According to ωB97M-V/C-PCM//B3LYP-D4, Si-O scission by HO2⁻(aq) (no O-O scission in the anion, SiO2 modeled as the cluster Si(OH)F2-OSiH3) (3 further explicit waters, etchant at 1 mol/L, an alternative to the lowest path found, associative path) (remark: this method missed its lab check) has a largest free energy barrier at 25 °C measured from the reactants or any preceding minimum of 76.2 kJ mol⁻¹.
According to PBE0-D3(BJ)/SMD//B3LYP-D4, the aqueous oxidation of the In-As bond of In(OH)2(H2O)-AsH2 (a cluster model of InAs) by Br2 (3 further explicit waters, etchant at 1 mol/L, multistep oxidation) (remark: this method missed its lab check; another path, with a much lower barrier, may be taken instead; rough, as its top isn't a saddle; the metal has fewer neighbors than in many solids, so may react far more easily than its film; the metal may hold too few waters; ωB97M-V's barriers on metals are below measured ones) has a largest free energy barrier at 25 °C measured from the reactants or any preceding minimum of 19.1 kJ mol⁻¹ and a log10 of the Eyring rate constant per bond (s⁻¹) at 25 °C and 1 M etchant of 9.4.
At the LC-ωPBE-D3(BJ)/SMD//B3LYP-D4 level, the aqueous cleavage of the Si-Br bond of SiH3-Br by HF (3 further explicit waters, etchant at 1 mol/L, associative path) (remark: this method missed its lab check) shows a largest free energy barrier at 25 °C measured from the reactants or any preceding minimum of 27.0 kJ mol⁻¹ and a log10 of the Eyring rate constant per bond (s⁻¹) at 25 °C and 1 M etchant of 8.1.
At the PBE0-D3(BJ)/SMD//B3LYP-D4 level, the reaction in water of the OH⁻ anion with the silicon nitride model compound Si(NH2)3-N(SiH3)2 to break the Si–N bond (3 further explicit waters, etchant at 1 mol/L, associative path) (remark: this method missed its lab check; ωB97M-V's Si-N barriers are far below those from measured etch rates) shows a largest free energy barrier at 25 °C measured from the reactants or any preceding minimum of 64.4 kJ mol⁻¹ and a log10 of the Eyring rate constant per bond (s⁻¹) at 25 °C and 1 M etchant of 1.5.